{"compound": "C5H8O3", "space_group": "C2/c, monoclinic", "method": "r2SCAN+rVV10 shifted to the HSE06 gap", "lowest photon energy with direct absorption coefficient α_dir ≥ 1 μm⁻¹ [eV]": 8.18, "calculated absorption onset relative to the band gap [eV]": 0.19, "lowest photon energy with direct absorption coefficient α_dir ≥ 10 μm⁻¹ [eV]": 8.31, "direct optical absorption coefficient α at λ = 589 nm [per μm]": 0.00, "theoretical maximum power conversion efficiency of a 0.5 μm thick solar cell from direct absorption [%]": 0.0}